DFT results

1. monoclinic Ti5NbN6 (C2/m): r2SCAN calculated band-gap energy 0.00 eV